Relaxed structures from a DFT study of F at the coincidence interface of Ru(0001) with β-Si3N4(0001)

They can include metastable forms and reference structures, such as a clean host or a free molecule. Learned potentials proposed many of the starting structures, and made any amorphous part.

A periodic cell (FN96Ru149Si72), relaxed in r2SCAN with the first 67 atoms held:
318
Lattice="13.5215 0 0 -6.7608 11.71 0 0 0 24.551" pbc="T T T"
Ru 2.24 0.791 0.638
Ru 4.955 5.45 0.638
Ru -3.128 5.488 0.618
Ru -0.438 5.472 0.638
Ru 6.314 7.772 0.618
Ru -3.189 10.163 0.618
Ru 4.944 0.763 0.735
Ru -0.457 0.888 0.662
Ru -1.814 3.144 0.735
Ru 6.22 3.066 0.662
Ru 9.002 3.11 0.68
Ru 7.588 5.405 0.707
Ru -1.715 7.775 0.707
Ru 0.995 7.759 0.662
Ru 3.627 7.806 0.735
Ru -0.434 10.147 0.68
Ru -5.877 10.243 0.707
Ru 4.95 10.166 0.68
Ru 7.614 0.785 0.839
Ru 10.392 0.82 0.839
Ru 3.578 3.05 0.823
Ru 0.849 3.183 0.823
Ru 2.329 5.48 0.823
Ru -4.508 7.808 0.788
Ru 2.273 10.108 0.839
N 11.282 1.07 21.818
N 2.063 1.39 21.819
N 6.953 1.432 21.818
N 4.525 4.998 21.819
N 0.169 5.326 21.819
N 8.827 5.316 21.804
N -2.257 8.893 21.804
N 2.044 9.211 21.818
N 6.948 9.215 21.804
Si 9.543 3.704 21.879
Si -1.563 5.524 21.944
Si 5.563 6.399 21.944
Si 5.194 9.401 21.879
Si -1.219 10.318 21.879
Si -4.003 11.5 21.944
N 4.497 0.027 22.009
Si 5.221 1.648 21.953
Si -1.186 2.462 21.953
N -2.228 3.9 22.009
Si 2.723 7.603 21.953
N 4.488 7.787 22.009
N 9.013 0.001 23.216
Si 10.805 0.17 23.215
Si 7.971 1.469 23.215
N 8.974 2.833 23.203
N 2.252 3.904 23.213
Si 8.375 6.158 23.232
N -4.508 7.808 23.184
Si -2.761 8.08 23.232
Si 7.904 9.185 23.232
Si 1.502 10.075 23.215
N -0.181 10.261 23.203
N 4.724 10.329 23.203
Si 1.597 2.174 23.281
Si 4.079 4.202 23.281
Si 1.082 5.337 23.281
N -0.166 2.264 23.372
N 4.882 2.631 23.372
N -2.109 6.414 23.38
N 6.606 6.427 23.38
N 2.041 6.818 23.372
N -4.501 10.583 23.38
Ru 10.346 3.926 2.737
Ru 4.99 8.611 2.744
Ru -1.794 10.908 2.74
Ru 0.923 1.55 2.781
Ru 3.606 1.517 2.812
Ru 6.299 1.577 2.792
Ru 11.74 1.585 2.798
Ru -0.485 3.948 2.807
Ru 2.259 3.909 2.824
Ru 4.977 3.933 2.782
Ru 7.659 3.895 2.771
Ru -1.816 6.243 2.847
Ru 9.021 6.209 2.761
Ru 0.888 6.253 2.783
Ru 3.665 6.271 2.811
Ru 6.321 6.278 2.845
Ru -3.108 8.615 2.759
Ru -0.423 8.595 2.767
Ru 2.268 8.574 2.792
Ru 7.632 8.622 2.761
Ru -4.479 10.924 2.847
Ru 6.307 10.953 2.766
Ru 9.001 1.591 2.868
Ru 0.905 10.91 2.869
Ru 3.642 10.945 2.866
Ru -0.441 0.801 4.93
Ru 2.266 0.794 4.914
Ru 4.979 0.787 4.94
Ru 7.665 0.795 4.947
Ru 10.385 0.812 4.934
Ru -1.797 3.135 4.944
Ru 0.902 3.129 4.945
Ru 3.632 3.13 4.934
Ru 6.328 3.131 4.942
Ru 9.032 3.153 4.944
Ru -3.151 5.468 4.924
Ru -0.434 5.485 4.914
Ru 2.268 5.493 4.932
Ru 4.977 5.477 4.917
Ru 7.682 5.47 4.91
Ru -4.491 7.823 4.905
Ru -1.782 7.831 4.907
Ru 0.919 7.825 4.932
Ru 3.623 7.832 4.947
Ru 6.318 7.834 4.926
Ru -5.858 10.163 4.909
Ru -3.124 10.161 4.924
Ru -0.453 10.154 4.932
Ru 2.279 10.152 4.945
Ru 4.986 10.155 4.948
Ru 9.043 6.285 7.048
Ru -3.143 8.607 7.046
Ru 0.922 1.58 7.098
Ru 3.643 1.602 7.102
Ru 6.354 1.602 7.111
Ru 9.052 1.585 7.122
Ru 11.759 1.575 7.119
Ru -0.416 3.92 7.096
Ru 2.279 3.925 7.056
Ru 4.983 3.921 7.093
Ru 7.702 3.919 7.094
Ru 10.394 3.917 7.079
Ru -1.775 6.28 7.087
Ru 0.935 6.271 7.1
Ru 3.612 6.26 7.1
Ru 6.343 6.263 7.084
Ru -0.418 8.621 7.081
Ru 2.265 8.618 7.107
Ru 4.965 8.618 7.094
Ru 7.696 8.602 7.05
Ru -4.482 10.947 7.079
Ru -1.757 10.969 7.081
Ru 0.933 10.962 7.108
Ru 3.629 10.959 7.108
Ru 6.33 10.952 7.083
Ru 6.35 7.837 9.149
Ru -3.104 10.158 9.143
Ru 2.292 0.827 9.159
Ru 10.448 0.829 9.245
Ru 5.014 0.881 9.231
Ru -1.704 3.09 9.208
Ru -3.135 5.525 9.153
Ru -0.406 5.498 9.175
Ru 4.97 5.473 9.166
Ru 7.753 5.483 9.165
Ru -4.479 7.835 9.233
Ru 3.57 7.801 9.218
Ru -1.789 7.891 9.156
Ru 7.657 10.118 9.154
Ru -0.4 10.188 9.231
Ru 4.968 10.187 9.248
Ru -0.444 0.806 9.272
Ru 7.723 0.831 9.264
Ru 0.934 3.111 9.256
Ru 9.049 3.129 9.251
Ru 3.673 3.161 9.262
Ru 6.364 3.183 9.261
Ru 2.252 5.505 9.269
Ru 0.912 7.838 9.267
Ru 2.293 10.2 9.261
Ru -1.812 6.305 11.143
Ru 6.375 6.286 11.123
Ru -4.47 10.891 11.093
Ru 10.553 3.946 11.168
Ru 4.931 8.481 11.223
Ru -1.824 11.057 11.235
Ru 1.053 1.55 11.347
Ru 6.529 1.671 11.326
Ru -0.331 3.866 11.34
Ru 2.284 3.916 11.255
Ru 9.083 6.206 11.313
Ru -0.496 8.585 11.33
Ru 7.619 8.633 11.302
Ru -3.083 8.653 11.302
Ru 2.193 8.722 11.301
Ru 6.406 10.855 11.3
Ru 0.97 11.013 11.305
Ru 9.221 1.588 11.439
Ru 3.599 1.679 11.394
Ru 4.996 4.01 11.354
Ru 7.713 4.05 11.364
Ru 0.835 6.213 11.384
Ru 3.564 6.18 11.384
Ru 3.698 11.082 11.368
F -0.286 0.574 12.856
N 10.855 1.079 13.031
Si -1.305 2.302 13.081
N 2.2 1.388 13.21
N 4.48 4.99 13.226
N 0.13 5.244 13.22
N 8.675 5.184 13.201
N -2.183 8.714 13.226
N 6.983 9.271 13.242
N 6.784 1.35 13.338
Si 5.077 1.509 13.336
Si 9.356 3.576 13.284
N 11.12 3.802 13.286
Si -1.614 5.439 13.281
Si 5.608 6.339 13.284
Si 2.83 7.506 13.338
N 2.113 9.06 13.343
Si 5.281 9.482 13.316
Si -1.187 10.104 13.321
Si -4.043 11.412 13.284
N 4.606 7.833 13.359
N -2.255 11.515 13.366
N 2.204 3.856 14.522
Si 10.629 0.202 14.553
Si 1.5 2.245 14.571
N -0.283 2.391 14.588
Si 3.947 4.072 14.623
Si 1.167 5.259 14.62
Si 8.265 6.13 14.615
N 8.997 7.737 14.567
Si -2.773 7.893 14.629
Si 7.98 9.18 14.636
Si 1.537 9.996 14.645
N 2.146 11.635 14.595
Si 7.863 1.343 14.657
N 4.646 2.458 14.731
N 8.883 2.774 14.732
N -2.086 6.298 14.72
N 6.541 6.32 14.737
N 2.244 6.651 14.733
N -0.206 10.159 14.718
N 4.711 10.348 14.68
N -4.537 10.603 14.731
N 11.194 1.021 16.033
Si -1.252 2.422 16.049
N 1.969 1.396 16.065
N 6.926 1.389 16.139
Si 9.466 3.668 16.116
N 11.227 3.849 16.087
N 4.476 4.909 16.095
N 0.195 5.297 16.099
N 8.757 5.286 16.087
Si -1.568 5.454 16.14
Si 5.516 6.345 16.135
Si 2.725 7.573 16.146
N 4.482 7.787 16.099
N -2.271 8.786 16.079
N 2.007 9.179 16.126
N 6.963 9.213 16.086
Si 5.202 9.417 16.102
Si -1.246 10.23 16.121
Si -4.045 11.5 16.13
N -2.284 11.675 16.112
Si 5.181 1.589 16.154
Si 10.739 0.175 17.499
Si 7.939 1.398 17.549
Si 1.499 2.257 17.508
N -0.262 2.421 17.515
N 2.224 3.873 17.517
Si 3.98 4.068 17.541
Si 1.187 5.301 17.537
Si 8.274 6.162 17.517
N 8.99 7.779 17.515
Si -2.774 7.958 17.526
Si 7.951 9.21 17.525
Si 1.514 10.062 17.539
N 4.726 10.277 17.537
N 2.223 11.682 17.531
N 4.707 2.458 17.589
N 8.971 2.837 17.563
N -2.04 6.346 17.571
N 6.511 6.334 17.57
N 2.222 6.735 17.587
N -0.249 10.232 17.55
N -4.544 10.654 17.573
N 11.267 1.019 18.948
N 1.988 1.405 18.965
N 6.962 1.435 18.993
Si 5.201 1.604 19.033
Si -1.225 2.457 18.988
Si 9.498 3.698 18.986
N 11.255 3.888 19.018
N 4.502 4.925 18.98
N 0.207 5.331 18.985
N 8.76 5.309 18.963
Si -1.554 5.5 19.021
Si 5.532 6.364 19.017
Si 2.733 7.597 19.025
N 4.491 7.792 19.022
N -2.256 8.821 18.96
N 1.996 9.206 18.983
N 6.968 9.239 18.967
Si 5.205 9.412 18.981
Si -1.232 10.267 18.989
Si -4.033 11.509 19.013
N -2.276 11.696 19.03
Si 10.772 0.179 20.396
Si 7.97 1.431 20.409
Si 1.525 2.275 20.405
N -0.231 2.45 20.447
N 9.012 2.86 20.424
N 2.244 3.894 20.44
Si 4.001 4.088 20.421
Si 1.202 5.322 20.416
Si 8.288 6.186 20.391
N 9.005 7.8 20.417
Si -2.761 7.985 20.398
Si 7.967 9.229 20.394
Si 1.521 10.087 20.405
N -0.24 10.273 20.416
N 4.728 10.27 20.415
N 2.247 11.705 20.438
N 4.725 2.479 20.474
N -2.038 6.373 20.465
N 6.531 6.366 20.461
N 2.233 6.754 20.475
N -4.522 10.661 20.467

A periodic cell (N96Ru150Si72), relaxed in r2SCAN with the first 67 atoms held:
318
Lattice="13.5215 0 0 -6.7608 11.71 0 0 0 24.551" pbc="T T T"
Ru 2.24 0.791 0.638
Ru 4.955 5.45 0.638
Ru -3.128 5.488 0.618
Ru -0.438 5.472 0.638
Ru 6.314 7.772 0.618
Ru -3.189 10.163 0.618
Ru 4.944 0.763 0.735
Ru -0.457 0.888 0.662
Ru -1.814 3.144 0.735
Ru 6.22 3.066 0.662
Ru 9.002 3.11 0.68
Ru 7.588 5.405 0.707
Ru -1.715 7.775 0.707
Ru 0.995 7.759 0.662
Ru 3.627 7.806 0.735
Ru -0.434 10.147 0.68
Ru -5.877 10.243 0.707
Ru 4.95 10.166 0.68
Ru 7.614 0.785 0.839
Ru 10.392 0.82 0.839
Ru 3.578 3.05 0.823
Ru 0.849 3.183 0.823
Ru 2.329 5.48 0.823
Ru -4.508 7.808 0.788
Ru 2.273 10.108 0.839
N 11.282 1.07 21.818
N 2.063 1.39 21.819
N 6.953 1.432 21.818
N 4.525 4.998 21.819
N 0.169 5.326 21.819
N 8.827 5.316 21.804
N -2.257 8.893 21.804
N 2.044 9.211 21.818
N 6.948 9.215 21.804
Si 9.543 3.704 21.879
Si -1.563 5.524 21.944
Si 5.563 6.399 21.944
Si 5.194 9.401 21.879
Si -1.219 10.318 21.879
Si -4.003 11.5 21.944
N 4.497 0.027 22.009
Si 5.221 1.648 21.953
Si -1.186 2.462 21.953
N -2.228 3.9 22.009
Si 2.723 7.603 21.953
N 4.488 7.787 22.009
N 9.013 0.001 23.216
Si 10.805 0.17 23.215
Si 7.971 1.469 23.215
N 8.974 2.833 23.203
N 2.252 3.904 23.213
Si 8.375 6.158 23.232
N -4.508 7.808 23.184
Si -2.761 8.08 23.232
Si 7.904 9.185 23.232
Si 1.502 10.075 23.215
N -0.181 10.261 23.203
N 4.724 10.329 23.203
Si 1.597 2.174 23.281
Si 4.079 4.202 23.281
Si 1.082 5.337 23.281
N -0.166 2.264 23.372
N 4.882 2.631 23.372
N -2.109 6.414 23.38
N 6.606 6.427 23.38
N 2.041 6.818 23.372
N -4.501 10.583 23.38
Ru 10.345 3.929 2.733
Ru 4.99 8.612 2.739
Ru -1.797 10.909 2.736
Ru 3.6 1.518 2.804
Ru 0.922 1.551 2.778
Ru 6.296 1.579 2.786
Ru 11.738 1.587 2.794
Ru 2.258 3.912 2.821
Ru 4.973 3.937 2.777
Ru 7.66 3.898 2.764
Ru -0.487 3.953 2.8
Ru -1.819 6.245 2.843
Ru 9.019 6.211 2.758
Ru 0.885 6.255 2.779
Ru 3.663 6.273 2.806
Ru 6.319 6.28 2.84
Ru -3.11 8.615 2.754
Ru -0.425 8.596 2.762
Ru 2.264 8.575 2.785
Ru 7.63 8.623 2.756
Ru -4.481 10.928 2.84
Ru 6.305 10.956 2.763
Ru 8.999 1.595 2.861
Ru 0.902 10.912 2.863
Ru 3.639 10.948 2.859
Ru -0.443 0.803 4.918
Ru 2.26 0.797 4.912
Ru 4.975 0.789 4.93
Ru 7.658 0.798 4.932
Ru 10.38 0.817 4.927
Ru -1.804 3.143 4.932
Ru 0.898 3.136 4.933
Ru 3.629 3.134 4.924
Ru 6.322 3.138 4.923
Ru 9.027 3.161 4.934
Ru -3.157 5.475 4.92
Ru -0.44 5.491 4.908
Ru 2.264 5.499 4.925
Ru 4.973 5.483 4.91
Ru 7.678 5.476 4.905
Ru -4.495 7.826 4.899
Ru -1.788 7.834 4.901
Ru 0.914 7.828 4.923
Ru 3.62 7.835 4.934
Ru 6.314 7.838 4.915
Ru -5.859 10.167 4.901
Ru -3.129 10.162 4.908
Ru -0.459 10.158 4.922
Ru 2.27 10.154 4.932
Ru 4.981 10.156 4.934
Ru 9.036 6.293 7.044
Ru -3.152 8.612 7.045
Ru 7.687 8.6 7.035
Ru 0.918 1.595 7.081
Ru 3.63 1.607 7.078
Ru 6.343 1.616 7.086
Ru 9.041 1.595 7.092
Ru 11.751 1.59 7.092
Ru -0.426 3.931 7.076
Ru 2.271 3.934 7.054
Ru 4.982 3.934 7.077
Ru 7.692 3.934 7.074
Ru 10.393 3.924 7.074
Ru -1.784 6.29 7.082
Ru 0.927 6.281 7.088
Ru 3.607 6.271 7.09
Ru 6.337 6.275 7.077
Ru -0.428 8.625 7.069
Ru 2.255 8.621 7.088
Ru 4.96 8.616 7.074
Ru -4.483 10.957 7.06
Ru -1.77 10.971 7.069
Ru 0.921 10.967 7.09
Ru 3.615 10.97 7.069
Ru 6.323 10.96 7.058
Ru -3.144 5.528 9.145
Ru 6.342 7.86 9.149
Ru 7.661 10.131 9.107
Ru -3.122 10.163 9.135
Ru -0.445 0.821 9.234
Ru 2.275 0.837 9.155
Ru 7.706 0.833 9.216
Ru 10.439 0.838 9.21
Ru 5.005 0.872 9.191
Ru -1.707 3.099 9.198
Ru 0.925 3.132 9.237
Ru 9.046 3.147 9.218
Ru 3.661 3.176 9.22
Ru 6.357 3.197 9.244
Ru -0.413 5.506 9.16
Ru 4.968 5.491 9.158
Ru 7.742 5.496 9.159
Ru -4.492 7.849 9.239
Ru 3.568 7.816 9.21
Ru -1.8 7.901 9.155
Ru -0.414 10.191 9.21
Ru 2.278 10.205 9.233
Ru 4.943 10.195 9.172
Ru 2.252 5.521 9.252
Ru 0.904 7.849 9.256
Ru -1.814 6.316 11.127
Ru 6.369 6.307 11.118
Ru -4.486 10.894 11.097
Ru 3.677 1.657 11.24
Ru 2.301 3.92 11.238
Ru 10.552 3.938 11.177
Ru 4.929 8.539 11.228
Ru 6.35 10.865 11.232
Ru -1.839 11.058 11.22
Ru 9.121 1.592 11.294
Ru 6.495 1.666 11.291
Ru -0.308 3.937 11.341
Ru 4.984 4.012 11.34
Ru 7.709 4.05 11.347
Ru 9.075 6.21 11.304
Ru -0.503 8.588 11.318
Ru -3.091 8.667 11.313
Ru 2.185 8.735 11.288
Ru 7.611 8.668 11.322
Ru 0.967 11.033 11.269
Ru 3.63 11.077 11.289
Ru 1.097 1.626 11.374
Ru 0.846 6.242 11.368
Ru 3.57 6.191 11.368
Ru 13.284 0.383 13.134
Si -1.284 2.518 13.118
N 11.272 1.002 13.227
N 4.483 4.984 13.226
N 0.13 5.244 13.217
N 8.65 5.216 13.197
N -2.19 8.748 13.247
N 6.79 1.347 13.327
Si 5.085 1.541 13.305
Si 9.331 3.625 13.268
N 11.089 3.881 13.319
Si -1.609 5.506 13.273
Si 5.608 6.336 13.284
Si 2.825 7.513 13.323
N 2.125 9.075 13.336
N 7.018 9.168 13.329
Si 5.337 9.45 13.343
Si -1.199 10.144 13.313
Si -4.074 11.369 13.306
N 1.768 1.177 13.357
N 4.601 7.826 13.362
N -2.294 11.565 13.35
N 2.207 3.834 14.521
Si 10.698 0.187 14.647
Si 7.88 1.347 14.636
Si 3.952 4.068 14.618
Si 1.172 5.256 14.614
Si 8.262 6.13 14.626
N 9.026 7.712 14.614
Si -2.756 7.91 14.648
Si 1.554 10.016 14.631
N 2.204 11.658 14.574
Si 1.468 2.255 14.681
N -0.293 2.437 14.675
N 4.627 2.447 14.72
N 8.916 2.77 14.706
N -2.055 6.324 14.734
N 6.539 6.315 14.743
N 2.244 6.651 14.724
Si 8.009 9.132 14.701
N -0.196 10.198 14.707
N 4.755 10.322 14.721
N -4.492 10.546 14.78
N 11.218 1.014 16.111
N 1.971 1.381 16.122
N 6.941 1.394 16.122
Si 5.19 1.587 16.143
Si -1.268 2.437 16.125
Si 9.469 3.667 16.113
N 11.226 3.859 16.112
N 4.476 4.9 16.094
N 0.206 5.287 16.098
N 8.753 5.275 16.089
Si -1.556 5.462 16.145
Si 5.519 6.333 16.14
Si 2.724 7.573 16.14
N 4.484 7.774 16.112
N -2.248 8.792 16.096
N 2.013 9.188 16.116
N 6.977 9.192 16.134
Si 5.221 9.387 16.143
Si -1.229 10.236 16.121
N -2.271 11.675 16.12
Si -4.026 11.48 16.159
Si 10.744 0.161 17.549
Si 7.944 1.396 17.543
N 2.229 3.869 17.526
Si 3.986 4.061 17.542
Si 1.192 5.299 17.541
Si 8.28 6.157 17.522
N 9.004 7.771 17.532
Si -2.759 7.958 17.535
Si 1.52 10.059 17.539
N 2.228 11.677 17.536
Si 1.505 2.256 17.553
N -0.256 2.429 17.561
N 4.717 2.454 17.582
N 8.977 2.832 17.558
N -2.028 6.346 17.576
N 6.516 6.325 17.573
N 2.222 6.736 17.584
Si 7.966 9.2 17.561
N -0.239 10.236 17.553
N 4.73 10.264 17.562
N -4.531 10.644 17.601
N 11.27 1.016 18.979
N 1.996 1.401 18.992
N 6.966 1.434 18.988
Si 5.207 1.603 19.031
Si -1.226 2.457 19.02
Si 9.499 3.694 18.987
N 11.256 3.885 19.029
N 4.505 4.92 18.979
N 0.211 5.328 18.987
N 8.763 5.303 18.966
Si -1.55 5.498 19.026
Si 5.537 6.357 19.02
Si 2.736 7.594 19.025
N 4.495 7.784 19.029
N -2.247 8.821 18.967
N 2 9.203 18.982
N 6.972 9.232 18.988
Si 5.21 9.401 19.001
Si -1.225 10.267 18.991
Si -4.022 11.505 19.032
N -2.268 11.696 19.034
Si 10.768 0.173 20.414
Si 7.97 1.429 20.41
Si 1.529 2.279 20.421
N 9.012 2.857 20.424
N 2.246 3.895 20.443
Si 4.004 4.087 20.422
Si 1.204 5.323 20.419
Si 8.291 6.184 20.393
N 9.01 7.797 20.421
Si -2.757 7.983 20.402
Si 7.974 9.224 20.407
Si 1.522 10.084 20.406
N -0.237 10.272 20.417
N 4.724 10.266 20.422
N 2.246 11.701 20.44
N -0.226 2.454 20.463
N 4.728 2.479 20.471
N -2.035 6.372 20.466
N 6.534 6.363 20.462
N 2.234 6.754 20.474
N -4.516 10.655 20.476

A periodic cell (FN96Ru149Si72), relaxed in r2SCAN with the first 67 atoms held:
318
Lattice="13.5215 0 0 -6.7608 11.71 0 0 0 24.551" pbc="T T T"
Ru 2.24 0.791 0.638
Ru 4.955 5.45 0.638
Ru -3.128 5.488 0.618
Ru -0.438 5.472 0.638
Ru 6.314 7.772 0.618
Ru -3.189 10.163 0.618
Ru 4.944 0.763 0.735
Ru -0.457 0.888 0.662
Ru -1.814 3.144 0.735
Ru 6.22 3.066 0.662
Ru 9.002 3.11 0.68
Ru 7.588 5.405 0.707
Ru -1.715 7.775 0.707
Ru 0.995 7.759 0.662
Ru 3.627 7.806 0.735
Ru -0.434 10.147 0.68
Ru -5.877 10.243 0.707
Ru 4.95 10.166 0.68
Ru 7.614 0.785 0.839
Ru 10.392 0.82 0.839
Ru 3.578 3.05 0.823
Ru 0.849 3.183 0.823
Ru 2.329 5.48 0.823
Ru -4.508 7.808 0.788
Ru 2.273 10.108 0.839
N 11.282 1.07 21.818
N 2.063 1.39 21.819
N 6.953 1.432 21.818
N 4.525 4.998 21.819
N 0.169 5.326 21.819
N 8.827 5.316 21.804
N -2.257 8.893 21.804
N 2.044 9.211 21.818
N 6.948 9.215 21.804
Si 9.543 3.704 21.879
Si -1.563 5.524 21.944
Si 5.563 6.399 21.944
Si 5.194 9.401 21.879
Si -1.219 10.318 21.879
Si -4.003 11.5 21.944
N 4.497 0.027 22.009
Si 5.221 1.648 21.953
Si -1.186 2.462 21.953
N -2.228 3.9 22.009
Si 2.723 7.603 21.953
N 4.488 7.787 22.009
N 9.013 0.001 23.216
Si 10.805 0.17 23.215
Si 7.971 1.469 23.215
N 8.974 2.833 23.203
N 2.252 3.904 23.213
Si 8.375 6.158 23.232
N -4.508 7.808 23.184
Si -2.761 8.08 23.232
Si 7.904 9.185 23.232
Si 1.502 10.075 23.215
N -0.181 10.261 23.203
N 4.724 10.329 23.203
Si 1.597 2.174 23.281
Si 4.079 4.202 23.281
Si 1.082 5.337 23.281
N -0.166 2.264 23.372
N 4.882 2.631 23.372
N -2.109 6.414 23.38
N 6.606 6.427 23.38
N 2.041 6.818 23.372
N -4.501 10.583 23.38
Ru 10.34 3.923 2.735
Ru 4.983 8.604 2.736
Ru -1.805 10.902 2.736
Ru 0.913 1.542 2.781
Ru 3.594 1.511 2.807
Ru 6.291 1.57 2.789
Ru 11.738 1.579 2.787
Ru -0.493 3.94 2.808
Ru 2.253 3.906 2.82
Ru 4.966 3.928 2.78
Ru 7.648 3.892 2.761
Ru -1.827 6.237 2.842
Ru 0.879 6.247 2.78
Ru 9.01 6.204 2.755
Ru 3.655 6.27 2.811
Ru 6.31 6.275 2.844
Ru -3.118 8.61 2.756
Ru -0.433 8.589 2.762
Ru 2.26 8.566 2.787
Ru 7.624 8.615 2.759
Ru -4.491 10.918 2.845
Ru 6.3 10.95 2.761
Ru 8.993 1.585 2.861
Ru 0.894 10.905 2.861
Ru 3.632 10.941 2.872
Ru 2.247 0.779 4.913
Ru 4.958 0.776 4.933
Ru 7.644 0.781 4.941
Ru 10.367 0.798 4.931
Ru 13.064 0.784 4.942
Ru 0.886 3.118 4.926
Ru 3.614 3.117 4.927
Ru 6.305 3.122 4.923
Ru 9.012 3.149 4.92
Ru 11.706 3.126 4.929
Ru -0.454 5.472 4.907
Ru 2.251 5.483 4.929
Ru 4.959 5.468 4.913
Ru 7.664 5.463 4.904
Ru 10.352 5.458 4.917
Ru -1.804 7.818 4.901
Ru 0.9 7.807 4.923
Ru 6.298 7.822 4.924
Ru 9.009 7.811 4.905
Ru -3.147 10.147 4.919
Ru -0.474 10.143 4.922
Ru 2.26 10.137 4.932
Ru 4.97 10.138 4.925
Ru 7.648 10.153 4.91
Ru 3.606 7.821 4.955
Ru 2.254 3.909 7.045
Ru 9.017 6.267 7.041
Ru -3.175 8.589 7.041
Ru 0.896 1.571 7.102
Ru 3.606 1.585 7.095
Ru 6.309 1.588 7.093
Ru 9.017 1.574 7.073
Ru 11.734 1.561 7.087
Ru -0.435 3.893 7.091
Ru 4.95 3.905 7.088
Ru 7.663 3.91 7.057
Ru 10.377 3.897 7.063
Ru 0.908 6.249 7.089
Ru 3.585 6.247 7.104
Ru 6.311 6.247 7.082
Ru -1.802 6.258 7.074
Ru -0.455 8.595 7.056
Ru 2.232 8.584 7.094
Ru 4.936 8.604 7.082
Ru 7.672 8.58 7.058
Ru -4.518 10.929 7.087
Ru -1.799 10.949 7.067
Ru 0.893 10.934 7.076
Ru 3.599 10.931 7.107
Ru 6.294 10.928 7.072
Ru 7.72 5.463 9.149
Ru 10.351 5.477 9.144
Ru 6.319 7.818 9.145
Ru -1.835 7.865 9.143
Ru 2.251 0.806 9.163
Ru 7.669 0.793 9.187
Ru 10.382 0.771 9.182
Ru 4.958 0.854 9.206
Ru -1.747 3.098 9.207
Ru 9.016 3.132 9.186
Ru 6.323 3.162 9.237
Ru -0.427 5.46 9.159
Ru 4.938 5.453 9.165
Ru 0.855 7.804 9.243
Ru 3.532 7.798 9.233
Ru 9.012 7.808 9.236
Ru -3.149 10.139 9.153
Ru 2.259 10.145 9.208
Ru 7.614 10.101 9.164
Ru -0.456 10.153 9.194
Ru 4.915 10.181 9.233
Ru 13.079 0.741 9.255
Ru 0.9 3.094 9.269
Ru 3.635 3.141 9.268
Ru 2.221 5.485 9.274
Ru -1.84 6.28 11.111
Ru 6.355 6.275 11.111
Ru -4.521 10.881 11.111
Ru 9.035 1.573 11.216
Ru 10.49 3.909 11.219
Ru 4.911 8.468 11.222
Ru -1.825 11.033 11.217
Ru 0.894 10.97 11.228
Ru 11.712 1.409 11.273
Ru 6.413 1.645 11.286
Ru 2.256 3.898 11.264
Ru 7.731 3.954 11.293
Ru 9.036 6.185 11.313
Ru -3.114 8.636 11.309
Ru -0.553 8.577 11.31
Ru 7.597 8.593 11.311
Ru 2.119 8.65 11.301
Ru 6.396 10.866 11.341
Ru 0.984 1.502 11.357
Ru 3.575 1.651 11.384
Ru -0.358 3.858 11.387
Ru 4.98 3.982 11.358
Ru 0.831 6.235 11.358
Ru 3.549 6.161 11.386
F 2.682 11.456 12.137
N 2.11 1.385 13.225
N 4.519 5.018 13.221
N 0.164 5.291 13.216
N 8.692 5.285 13.235
N -2.156 8.763 13.23
N 7.034 9.354 13.228
N 11.372 1.185 13.3
N 6.831 1.365 13.326
Si 5.125 1.542 13.339
Si -1.188 2.599 13.337
Si 9.392 3.718 13.321
Si -1.572 5.582 13.281
Si 5.64 6.37 13.286
Si 2.874 7.547 13.338
N 2.13 9.086 13.319
Si 5.327 9.512 13.307
Si -1.155 10.153 13.324
Si -4.041 11.444 13.283
N 11.158 3.966 13.358
N 4.645 7.868 13.357
N -2.246 11.559 13.359
N 2.264 3.898 14.519
Si 10.77 0.246 14.608
Si 7.93 1.372 14.642
Si 1.581 2.291 14.624
Si 3.998 4.109 14.62
Si 1.211 5.295 14.619
Si 8.291 6.198 14.646
N -4.497 7.799 14.59
Si -2.745 7.963 14.644
Si 8.012 9.237 14.648
Si 1.61 10.061 14.633
N 2.259 11.704 14.646
N -0.159 2.522 14.734
N 4.677 2.487 14.727
N 8.947 2.82 14.711
N -2.033 6.384 14.745
N 6.566 6.372 14.747
N 2.284 6.685 14.731
N -0.152 10.219 14.712
N 4.746 10.35 14.688
N -4.502 10.645 14.748
N 11.283 1.048 16.104
N 2.032 1.427 16.101
N 6.975 1.426 16.123
Si 5.228 1.621 16.148
Si -1.197 2.465 16.144
Si 9.507 3.703 16.122
N 11.272 3.887 16.113
N 4.519 4.934 16.098
N 0.235 5.337 16.097
N 8.79 5.321 16.097
Si -1.527 5.502 16.145
Si 5.544 6.376 16.145
Si 2.751 7.606 16.147
N 4.507 7.809 16.111
N -2.238 8.84 16.094
N 2.045 9.217 16.12
N 6.99 9.244 16.09
Si 5.228 9.432 16.109
Si -1.194 10.27 16.122
Si -3.995 11.528 16.148
N -2.236 11.708 16.115
Si 10.775 0.193 17.532
Si 7.972 1.419 17.545
Si 1.544 2.285 17.54
N 2.258 3.9 17.522
Si 4.014 4.09 17.539
Si 1.216 5.327 17.539
Si 8.302 6.187 17.531
N -4.503 7.804 17.522
Si -2.745 7.99 17.53
Si 7.977 9.233 17.53
Si 1.551 10.088 17.541
N 4.748 10.289 17.547
N -0.214 2.456 17.584
N 4.742 2.481 17.585
N 9.003 2.86 17.559
N -2.011 6.377 17.577
N 6.538 6.358 17.579
N 2.246 6.761 17.586
N -0.213 10.259 17.558
N -4.514 10.675 17.58
N 2.258 11.707 17.552
N 4.507 0 19.031
N 11.292 1.033 18.978
N 2.02 1.421 18.985
N 6.982 1.45 18.985
Si 5.222 1.619 19.029
Si -1.205 2.473 19.026
Si 9.517 3.712 18.991
N -2.248 3.902 19.031
N 4.523 4.938 18.983
N 0.225 5.347 18.983
N 8.779 5.323 18.971
Si -1.535 5.517 19.023
Si 5.551 6.378 19.022
Si 2.75 7.612 19.029
N 4.509 7.803 19.029
N -2.236 8.84 18.968
N 2.016 9.22 18.985
N 6.985 9.253 18.967
Si 5.222 9.421 18.985
Si -1.209 10.284 18.99
Si -4.009 11.521 19.024
N 9.015 0 20.445
Si 10.778 0.181 20.405
Si 7.978 1.436 20.41
Si 1.539 2.286 20.418
N 9.02 2.865 20.422
N 2.254 3.903 20.442
Si 4.012 4.094 20.418
Si 1.21 5.331 20.419
Si 8.298 6.194 20.397
N -4.507 7.807 20.418
Si -2.752 7.992 20.397
Si 7.976 9.234 20.397
Si 1.53 10.094 20.408
N -0.23 10.28 20.422
N 4.734 10.273 20.417
N -0.215 2.462 20.472
N 4.736 2.486 20.472
N -2.029 6.381 20.466
N 6.541 6.373 20.468
N 2.241 6.761 20.473
N -4.512 10.665 20.468
